DFT results

amorphous In-Ga-Zn oxide (In:Ga:Zn = 3:1:2), O atom (neighbours Ga at 1.88 Å (which has 4 O), Zn at 1.90 Å (4 O), Zn at 1.95 Å (4 O), Zn at 2.10 Å (4 O)), defect-free, quenched sample 4, 1 eV broadening, energy scale calibrated to ZnO's measured peak; r2SCAN with a full core hole (remark: such values missed their lab check; a learned potential made the glass); O K-edge absorption onset at a cross section of 0.25 Mb 532.70 eV; O K-edge absorption centroid position in the 528–548 eV window 538.72 eV; O K-edge XAS peak position (1st of 2 peaks) 537.4 eV; O K-edge absorption peak energy (2nd of 2 peaks) 544.7 eV
underdense amorphous InGaZnO₄ of density 5.24 g/cm³, mean spectrum of 8 random O atoms, melt-quench model no. 3, without defects, 1 eV smearing, energy calibration from the experimental ZnO peak position; r2SCAN with half a core hole (remark: such values missed their lab check; a learned potential made the glass); O K-edge absorption onset at a cross section of 0.25 Mb 531.98 eV; O K-edge absorption centroid position in the 528–548 eV window 538.82 eV; E_peak of the O K-edge absorption (single peak) 537.9 eV
amorphous InGaZnO_x (In/Ga/Zn molar ratio 4/1/1), O atom (neighbours In at 2.06 Å (which has 5 O), In at 2.10 Å (5 O), In at 2.13 Å (5 O); 2.61 Å from the defect) at an O vacancy (charge 0; the missing O was bonded to 2 In and 2 Ga; nearest metals Ga at 1.5 Å, Ga at 1.7 Å, In at 2.3 Å, In at 2.4 Å and Ga at 3.4 Å), 1 eV smearing, energy calibration from the experimental ZnO peak position; r2SCAN with a full core hole (remark: such values missed their lab check; a learned potential made the glass; the structure isn't a minimum in HSE06); O K-edge absorption onset at a cross section of 0.25 Mb 531.13 eV; O K-edge absorption centroid position in the 528–548 eV window 538.18 eV; O K-edge XAS peak position (1st of 2 peaks) 533.2 eV; O K-edge absorption peak energy (2nd of 2 peaks) 538.3 eV
amorphous In-Ga-O with In:Ga = 3:1, O atom (neighbours Ga at 1.90 Å (which has 5 O), In at 2.10 Å (5 O), In at 2.20 Å (6 O), In at 2.32 Å (6 O)), melt-quench model no. 3, without defects, 1 eV smearing, energy calibration from the experimental ZnO peak position; r2SCAN with a full core hole (remark: such values missed their lab check; a learned potential made the glass); O K-edge absorption onset at a cross section of 0.25 Mb 532.24 eV; O K-edge absorption centroid position in the 528–548 eV window 538.54 eV; O K-edge XAS peak position (1st of 2 peaks) 534.4 eV; O K-edge absorption peak energy (2nd of 2 peaks) 537.4 eV
amorphous InGaZnO_x (In/Ga/Zn molar ratio 3/1/1), O atom (neighbours In at 2.08 Å (which has 6 O), In at 2.17 Å (5 O), In at 2.18 Å (4 O); 2.82 Å from the defect) at an O vacancy (charge 0; the missing O was bonded to 3 In; nearest metals In at 1.9 Å, In at 1.9 Å, In at 2.0 Å, Ga at 3.5 Å and In at 3.8 Å), 1 eV smearing, energy calibration from the experimental ZnO peak position; r2SCAN with a full core hole (remark: such values missed their lab check; a learned potential made the glass); O K-edge absorption onset at a cross section of 0.25 Mb 530.22 eV; O K-edge absorption centroid position in the 528–548 eV window 538.27 eV; O K-edge XAS peak position (1st of 4 peaks) 532.3 eV; O K-edge absorption peak energy (2nd of 4 peaks) 538.4 eV; E_peak (O K-edge absorption, peak 3 of 4) 542.1 eV; O K-edge XAS peak position (4th of 4 peaks) 545.1 eV
Ga₂O₃ with an amorphous structure, O atom (of a hydroxyl; neighbours Ga at 1.84 Å (which has 4 O), Ga at 1.87 Å (5 O); H at 1.006 Å; 1.01 Å from the defect) at interstitial H (charge +1; as a hydroxyl; nearest metals Ga at 2.3 Å, Ga at 2.4 Å, Ga at 2.4 Å, Ga at 2.8 Å and Ga at 3.0 Å), 1 eV smearing, energy calibration from the experimental ZnO peak position; LAK with a full core hole on r2SCAN geometries (remark: such values missed their lab check; a learned potential made the glass); O K-edge absorption onset at a cross section of 0.25 Mb 534.38 eV; O K-edge absorption centroid position in the 528–548 eV window 540.07 eV; O K-edge XAS peak position (1st of 2 peaks) 537.3 eV; O K-edge absorption peak energy (2nd of 2 peaks) 540.3 eV
In₂O₃ with an amorphous structure, O atom (neighbours In at 2.09 Å (which has 6 O), In at 2.14 Å (5 O), In at 2.17 Å (6 O), In at 2.20 Å (5 O); 3.01 Å from the defect) at an O vacancy (charge 0; the missing O was bonded to 4 In; nearest metals In at 1.6 Å, In at 1.8 Å, In at 2.2 Å, In at 2.5 Å and In at 3.6 Å), 1 eV smearing, energy calibration from the experimental ZnO peak position; r2SCAN with a full core hole (remark: such values missed their lab check; a learned potential made the glass); O K-edge absorption onset at a cross section of 0.25 Mb 531.53 eV; O K-edge absorption centroid position in the 528–548 eV window 538.59 eV; O K-edge XAS peak position (1st of 3 peaks) 533.6 eV; O K-edge absorption peak energy (2nd of 3 peaks) 538.5 eV; E_peak (O K-edge absorption, peak 3 of 3) 545.7 eV
amorphous InGaZnO_x (In/Ga/Zn molar ratio 10/1/1), O atom (neighbours Ga at 1.88 Å (which has 4 O), In at 2.05 Å (5 O), Zn at 2.18 Å (5 O), In at 2.22 Å (6 O)), melt-quench model no. 4, without defects, 1 eV smearing, energy calibration from the experimental ZnO peak position; r2SCAN with a full core hole (remark: such values missed their lab check; a learned potential made the glass); O K-edge absorption onset at a cross section of 0.25 Mb 532.23 eV; O K-edge absorption centroid position in the 528–548 eV window 538.62 eV; E_peak of the O K-edge absorption (single peak) 535.5 eV
amorphous In-Ga-Zn oxide (In:Ga:Zn = 1:3:2), mean spectrum of 8 random O atoms, defect-free, quenched sample 3, 1 eV broadening, energy scale calibrated to ZnO's measured peak; r2SCAN with half a core hole (remark: such values missed their lab check; a learned potential made the glass); O K-edge absorption onset at a cross section of 0.25 Mb 531.99 eV; O K-edge absorption centroid position in the 528–548 eV window 538.92 eV; O K-edge XAS peak position (1st of 3 peaks) 534.8 eV; O K-edge absorption peak energy (2nd of 3 peaks) 537.4 eV; E_peak (O K-edge absorption, peak 3 of 3) 540.6 eV
amorphous In-Ga-O with In:Ga = 1:1, O atom (of a hydroxyl; neighbours In at 2.07 Å (which has 4 O), In at 2.18 Å (5 O); H at 0.981 Å; 0.98 Å from the defect) at interstitial H (charge +1; as a hydroxyl; nearest metals In at 2.6 Å, In at 2.7 Å, Ga at 2.8 Å, In at 2.8 Å and Ga at 2.9 Å), 1 eV smearing, energy calibration from the experimental ZnO peak position; r2SCAN with half a core hole (remark: such values missed their lab check; a learned potential made the glass); O K-edge absorption onset at a cross section of 0.25 Mb 532.71 eV; O K-edge absorption centroid position in the 528–548 eV window 540.02 eV; O K-edge XAS peak position (1st of 2 peaks) 534.1 eV; O K-edge absorption peak energy (2nd of 2 peaks) 539.7 eV
amorphous In-Zn-O with In:Zn = 1:3, O atom (neighbours Zn at 2.00 Å (which has 5 O), In at 2.03 Å (5 O), In at 2.05 Å (4 O); 2.31 Å from the defect) at an O vacancy (charge +2; the missing O was bonded to 2 In and 2 Zn; nearest metals In at 2.1 Å, Zn at 2.6 Å, Zn at 2.6 Å, In at 2.7 Å and Zn at 3.2 Å), 1 eV smearing, energy calibration from the experimental ZnO peak position; LAK with a full core hole on r2SCAN geometries (remark: such values missed their lab check; a learned potential made the glass; includes a lasting rearrangement of the glass); O K-edge absorption onset at a cross section of 0.25 Mb 530.71 eV; O K-edge absorption centroid position in the 528–548 eV window 538.39 eV; O K-edge XAS peak position (1st of 4 peaks) 532.5 eV; O K-edge absorption peak energy (2nd of 4 peaks) 535.2 eV; E_peak (O K-edge absorption, peak 3 of 4) 538.7 eV; O K-edge XAS peak position (4th of 4 peaks) 547.1 eV
amorphous In-Zn-O with In:Zn = 1:1, O atom (neighbours Zn at 1.92 Å (which has 4 O), Zn at 2.09 Å (4 O), In at 2.25 Å (6 O), In at 2.36 Å (6 O)), melt-quench model no. 1, without defects, 1 eV smearing, energy calibration from the experimental ZnO peak position; r2SCAN with a full core hole (remark: such values missed their lab check; a learned potential made the glass); O K-edge absorption onset at a cross section of 0.25 Mb 531.42 eV; O K-edge absorption centroid position in the 528–548 eV window 538.07 eV; O K-edge XAS peak position (1st of 3 peaks) 533.2 eV; O K-edge absorption peak energy (2nd of 3 peaks) 537.9 eV; E_peak (O K-edge absorption, peak 3 of 3) 543.1 eV